| Formula | Space group | System | Method | Remark | Result |
|---|---|---|---|---|---|
| tetragonal hafnium oxide | - | point defect Sn_Hf | r²SCAN with HSE06 band edges | a further charge may be stable | highest stable charge 0.00 e; lowest stable charge -2 e |
| amorphous-phase InGaZnO₄ | - | O atom (bonded to 1 In, 1 Ga and 2 Zn; 3.47 Å from the defect) at an O vacancy (charge 0; the missing O was bonded to 2 In, 1 Ga and 1 Zn; nearest metals In at 2.1 Å, Zn at 2.2 Å, In at 2.3 Å, Ga at 2.4 Å and Zn at 3.3 Å) | HSE06 on r²SCAN geometries | such values missed their lab check; a learned potential made the glass | quadrupole coupling C_Q of ¹⁷O -2.47 MHz |
| the aqueous cleavage of the Ge-O bond of Ge(OH)2F-OGe(OH)3 (a cluster model of GeO2) by HF2⁻ | - | 3 further explicit waters, etchant at 1 mol/L, associative path | ωB97M-V/C-PCM//B3LYP-D4 | this method missed its lab check; in ωB97M-V/SMD it lies below a neighboring minimum, so is no barrier from that side | Gibbs energy of the third transition state relative to the separated reactants (H transfer, 25 °C) -27.0 kJ/mol |
| clean Si0.25Ge0.75(001)-2×1 | - | reaction GeH4(g) → GeH3* + H* (dissociative adsorption) at the two atoms of one dimer (bare Si and bare Si), 2.51 nm² cell | rev-vdW-DF2//r²SCAN+rVV10 | r2SCAN+rVV10 missed its lab check on barriers; one random arrangement of the alloy | activation barrier (from the adsorbed state) 0.37 eV; transition-state energy (relative to the separated reactants) 0.06 eV; reverse barrier 2.11 eV |
| H-terminated Si(111) except at the reaction site | - | reaction Si2H6(g) → SiH3* + SiH3* (dissociative adsorption) at two neighbouring top atoms (bare Si and bare Si), cell cross-section 1.15 nm² parallel to the surface | r²SCAN+rVV10 | - | Si-Si distance at the transition state (a bond that the reaction forms, shorter of two) 2.48 Å; Si-Si distance at the transition state (a bond that the reaction forms, longer of two) 3.69 Å; Si-Si distance at the transition state (a bond that the reaction breaks) 2.47 Å; lower bound on the transition state's imaginary frequency 154 cm-1 |
| neutral Sc atom interacting with a neutral Cu atom in vacuum | - | lowest-energy state found, zero impact parameter, as a function of c.m. collision energy | scalar-relativistic Hartree-Fock | not checked against measurements | distance of closest approach (at 1000 eV) 0.514 Å; distance of closest approach (at 3000 eV) 0.3488 Å |
| In-Ga-Zn oxide (amorphous, 2:1:2 metal atomic ratio) | - | Zn atom (bonded to 4 O; 3.27 Å from the defect) at an O vacancy holding one H (charge -1; as H on metal; the missing O was bonded to 1 In, 1 Ga and 1 Zn; nearest metals Ga at 1.8 Å, Zn at 2.0 Å, In at 2.5 Å, Zn at 3.0 Å and Zn at 3.3 Å) | DFT (r2SCAN) | such values missed their lab check; a learned potential made the glass; it may ionize in a larger cell; metals trap two of the electrons, and in HSE06 such forms are almost never as stable as charge +1; includes a lasting rearrangement of the glass | quadrupole coupling C_Q of ⁶⁷Zn 12.3 MHz; field-gradient asymmetry η 0.77 |
| amorphous SiO₂ with an areal fluorine density of 4.1 atoms/nm² | - | etch step (*O)SiF3 + CHF3(g) → *OCHF2 + SiF4(g) (CHF3 breaking the last Si-O back bond; once the site has reacted with 1 HF), initial coordination shell of the reacting Si: 3 F at 1.56, 1.57 and 1.57 Å plus 1 O at 1.61 Å, scissile bond 1.61 Å, supercell area 1.45 nm² | transition-state theory on r²SCAN+rVV10 | this method missed its lab check on barriers; one patch of a glass that a learned potential made; one site of one small amorphous model; the surface is metastable, as it has a lower form | log10 of the rate of crossing the barrier in s⁻¹ (from the gas at 1 Torr, per free site, 25 °C) -35.6; log10 of the rate of crossing the barrier in s⁻¹ (from the gas at 1 Torr, per free site, 250 °C) -20.0; log10 of the rate of crossing the barrier in s⁻¹ (from the gas at 1 Torr, per free site, 600 °C) -11.5; log10 of the rate constant of crossing the barrier in s⁻¹ (from the adsorbed state, 25 °C) -28.5; log10 of the rate constant of crossing the barrier in s⁻¹ (from the adsorbed state, 250 °C) -11.2; log10 of the rate constant of crossing the barrier in s⁻¹ (from the adsorbed state, 600 °C) -2.0 |
| cadmium | P6₃/mmc | four-layer cubic inclusion on (0001), two-interface total | DFT (r2SCAN) | rough | expansion normal to the fault 0.19 Å |
| F_O defect in a-In-Ga-Zn-O with a cation ratio of In:Ga:Zn = 4:1:1 | - | at the oxygen site whose three bonds to indium measured 2.08, 2.12 and 2.13 Å before defect formation | HSE06 (relaxed in HSE06) | a learned potential made the glass; not checked against measurements; one site in one model | reaction energy of filling the O vacancy (negative if favourable) (from ½F2, charge 0 when empty and +1 when filled, Fermi level at the conduction band minimum) -4.62 eV; reaction energy of filling the O vacancy (negative if favourable) (from ½F2, charge +2 when empty and +1 when filled, Fermi level at the conduction band minimum) -4.30 eV |
| intermediate in the gas-phase exchange of ligands between ZrCl₄ and AlH₃ to give ZrHCl₃ and AlH₂Cl | - | singlet, both breaking and forming bonds present | PBE0-D3(BJ)//ωB97X-D3(BJ) | not checked against measurements | enthalpy at 298 K relative to the separated reactants -107.6 kJ/mol |
| Cl on the Si site at the Si-terminated CoSi₂(111)/Si-terminated 3C-SiC(111) coincidence interface | - | solute coverage 1 atom per 1.10 nm², 9:13 coincidence cell, 13.9° rotation, SiC strained 1.5% and 1.5% | RPBE | the same calculation in r2SCAN missed its lab check; an idealized interface, with no sites tried inside the SiC; includes a transfer of charge that parted faces wouldn't have | Rice-Wang change in the work of separation per solute atom (negative if embrittling) (solute on the SiC fracture surface) -3.22 eV |
| wurtzite Al₀.₈₆Sc₀.₁₄N(0001) capacitor with short-circuited Mo(111) electrodes | - | 8 cation monolayers, alloy ordered with zigzag chains of the minor cation, misfit taken up by straining the bcc Mo, atomically abrupt interfaces, no domain walls | RPBE on r²SCAN+rVV10 geometries | not checked against measurements; the electrode is strained by up to 5.8% | out-of-plane electric field in the film (negative if it opposes the polarization) -1.4 MV/cm |
| the second transition state in the aqueous cleavage of the Ge-Ge bond of Ge(OGeH3)3-GeH3 (a cluster model of germanium under its native oxide) by OH⁻ | - | 3 further explicit waters, etchant at 1 mol/L, associative path; at this point: Ge-Ge breaks | ωB97M-V/SMD//B3LYP-D4 | - | Ge-Ge Wiberg bond order (bond to the leaving group) 0.18; intrinsic atomic orbital charge on the central Ge 1.67 e; intrinsic atomic orbital charge on the leaving Ge -0.34 e |
| polar o-Hf₀.₅Zr₀.₅O₂ with 6.25% of the cations replaced by Gd and 1.56% of the O sites left vacant as compensation | - | (001) film, in-plane biaxial strain -1%, a single quasi-random Hf₁₅Zr₁₅Gd₂O₆₃ configuration | r²SCAN+rVV10 | - | mean Born effective charge of Gd 4.05 e; mean Born effective charge of Hf 5.22 e; mean Born effective charge of Zr 5.30 e; mean Born effective charge of O -2.63 e |
| w-aluminum nitride | - | point defect V_N, charge -2, spin 1/2, about Cs symmetry, nucleus: Al with 3 N at 1.95 to 1.96 Å, 2.69 Å from the atom with the most spin, mean of 2 alike | DD-PBE0 on HSE06 geometries | - | net spin on the atom (in its Voronoi cell) 0.169 electrons |
| pristine (101̄0) facet of hexagonal wurtzite ZnO | - | etch step CH3Cl(g) → CH3 (on 1 O) + Cl (on 2 Zn) (CH3Cl breaking its C-Cl bond), computational cell spanning 1.34 nm² in the surface plane | r²SCAN+rVV10 | not checked against measurements | adsorption energy before reaction (negative if bound) -0.77 eV; reaction energy (from the separated reactants to the product) -1.63 eV |
| atomic Cl adsorbed on Si-terminated hexagonal MoSi2(10-11) | - | - | rev-vdW-DF2 | - | zero-point energy change on adsorption 0.03 eV; net Bader charge on the adsorbate -0.69 e; work function change on adsorption (one adsorbate per 1.07 nm²) -0.13 eV; highest harmonic wavenumber of the adsorbate 249 cm-1 |
| an adlayer of CH3 on Si-terminated ZrSi2(021) (axes c < a < b) | - | 0.92 nm² cell | rev-vdW-DF2 | the surface itself rearranges; may be far too high, as forms that rebuild the surface were set aside | work function (9.8 per nm²) 3.39 eV; mean Bader charge per adsorbate (9.8 per nm²) -0.70 e; work function (10.9 per nm²) 3.37 eV; mean Bader charge per adsorbate (10.9 per nm²) -0.70 e |
| parallel-stacked bilayer InSe in the AbbA BccB configuration | - | out-of-plane pressure of 8 GPa, stacking labeled bottom to top, anions in uppercase | HSE06 on r²SCAN+rVV10 geometries | not checked against measurements | valence band maximum relative to the vacuum above (at 0.19 of the way from Γ to K) -5.770 eV; share of the valence band maximum on layer 1 from the bottom 52 %; share of the valence band maximum on layer 2 from the bottom 48 %; conduction band minimum relative to the vacuum above (at Γ) -4.238 eV; share of the conduction band minimum on layer 1 from the bottom 43 %; share of the conduction band minimum on layer 2 from the bottom 57 % |
| neutral Ga atom interacting with a neutral Br atom in vacuum | - | lowest-energy state found, zero impact parameter, as a function of c.m. collision energy | scalar-relativistic ωB97M-V | not checked against measurements | distance of closest approach (at 1 eV) 1.720 Å; distance of closest approach (at 3 eV) 1.655 Å; distance of closest approach (at 10 eV) 1.507 Å; distance of closest approach (at 30 eV) 1.300 Å; distance of closest approach (at 100 eV) 1.033 Å; distance of closest approach (at 300 eV) 0.809 Å |
| GeClI + I⁻ channel of DEA to gaseous GeClI₂ | - | - | PBE0-D3(BJ)//ωB97X-D3(BJ) | not checked against measurements | thermochemical threshold energy at 0 K -1.87 eV |
| Cl_i defect in amorphous In-Zn oxide, cation ratio In:Zn = 1:5 | - | at a site where it relaxes in charge state -1 to a chloride ion with Cl–Zn bond lengths of 2.38, 2.44 and 2.66 Å, Fermi level at the CBM, relative to ½Cl₂ | HISS | a learned potential made the glass; not checked against measurements; one site in one model; includes a lasting rearrangement of the glass | formation energy (charge -1) -1.16 eV |
| bare Pt(111) | - | MoO2Cl2 adsorbed on a full inhibitor layer of butanethiol (bound by BuSH → C4H9S* + ½ H2; 5.4 per nm²), less one molecule per cell,, 1.67 nm² cell | r²SCAN+rVV10 | it binds more strongly between the inhibitors; the adsorbed precursor is ionized, so this holds only at about one per cell | shortest distance from the molecule's Cl to the surface's Pt 3.39 Å; height of the precursor's Mo above the undisturbed layer's top heavy atom -1.5 Å; net Bader charge of the adsorbed molecule -0.50 e |
| the aqueous cleavage of the Si-O bond of Si(OH)2-O in the ring Si(OH)2O(Si(OH)2O)3 (a cluster model of SiO2) by water | - | 3 further explicit waters, in pure water, associative path | ωB97M-V/SMD//B3LYP-D4 | this method missed its lab check; in ωB97M-V/SMD it lies below a neighboring minimum, so is no barrier from that side | Gibbs energy of the second transition state relative to the separated reactants (H transfer, 25 °C) 70.2 kJ/mol; Gibbs energy of the fourth transition state relative to the separated reactants (Si-O breaks, 25 °C) 57.9 kJ/mol |
| otherwise H-terminated 4H-SiC(0001̄) with bilayer steps | - | reaction SiHCl(g) → SiHCl* (addition to dangling bonds; the Si atom bridges the two sites) at an atom of a step's edge and the lower terrace's nearest (bare Si and bare C), cell cross-section 2.62 nm² parallel to the surface | r²SCAN+rVV10 | not checked against measurements | reaction energy (from the separated reactants to the product) -4.93 eV |
| a single Pt adatom at a close-packed step of Cu(100) | - | - | transition-state theory on RPBE with r²SCAN+rVV10's prefactor | the same calculation in r2SCAN+rVV10 missed its lab check on barriers; the prefactor is assumed, and may be tenfold off | rate per path of descending the step by exchange (25 °C) 940 s⁻¹; rate per path of descending the step by exchange (100 °C) 74000 s⁻¹; rate per path of descending the step by exchange (250 °C) 1.1e+07 s⁻¹; rate per path of descending the step by exchange (400 °C) 1.7e+08 s⁻¹ |
| free-standing (001) nanosheet of β-Ga₂O₃ (C2/m) containing 6 layers of cations | - | 2×1 slab supercell, top and bottom each binding 4 H₂O per 37 Å² cell, (hkl) in the 12.2 × 3.0 × 5.8 Å setting | one-shot HSE06 on r²SCAN+rVV10 orbitals and geometries | not checked against measurements; some molecules are loosely bound and turn easily; sensitive to the arrangement of H; the k-mesh can miss a band edge | ionisation energy (mean of both faces) 8.18 eV; electron affinity (mean of both faces) 3.77 eV; calculated band gap (counting any surface states) 4.41 eV |
| surface step SiHOC(CH₃)(CHC(CH₃)(O))* → SiOC(CH₃)(CHC(CH₃)(O))* + H* on the Ni(111) surface | - | - | harmonic transition-state theory on r²SCAN+rVV10//rev-vdW-DF2 | the same calculation in rev-vdW-DF2 missed its lab check on barriers | log10 of the forward rate constant in s⁻¹ (200 °C) 7.8; log10 of the forward rate constant in s⁻¹ (300 °C) 8.7; log10 of the forward rate constant in s⁻¹ (400 °C) 9.4; log10 of the backward rate constant in s⁻¹ (300 °C, per site at unit coverages) 8.7 |
| detachment of acac from SiH in SiHOC(CH₃)(CHC(CH₃)(O))* on Mo(321), with both fragments remaining adsorbed | - | acac: acetylacetonate | r²SCAN+rVV10//rev-vdW-DF2 | not checked against measurements | reaction energy (each species adsorbed separately) -0.60 eV |
| niobium trialuminide (1 1 0) surface | I4/mmm | D022 structure, 16.3 Å slab, relaxed in the 1×1 cell, cut between atomic planes 1.35 Å apart, with Al outermost on one side and Nb and Al on the other, on the side cut with Al outermost, for the Nb atom 1.22 Å below the outermost atom | DFT (r2SCAN) | r2SCAN probably overstates the clean faces' magnetism | outward displacement from the bulk site 0.02 Å; lateral displacement from the bulk site 0.01 Å; Bader charge -0.18 e; shortest Nb-Al distance 2.717 Å |
| I-atom loss on electron ionization of gaseous GeBrI (products: GeBr⁺ + I + 2 e⁻) | - | - | CCSD(T)//ωB97X-D3(BJ) | not checked against measurements | thermochemical threshold energy at 0 K 9.96 eV |